binary-encounter-Bethe (BEB) theory on Hartree-Fock orbitals with an ωB97M-V threshold gives gaseous CH2NMe2 (name: dimethylaminomethyl radical) (remark: not checked against measurements) a total electron-impact ionization cross section at 8 eV of 0.283 Å², a total electron-impact ionization cross section at 10 eV of 0.594 Å², a total electron-impact ionization cross section at 12 eV of 0.958 Å², a total electron-impact ionization cross section at 15 eV of 1.62 Å², a total electron-impact ionization cross section at 20 eV of 3.66 Å² and a total electron-impact ionization cross section at 30 eV of 6.96 Å².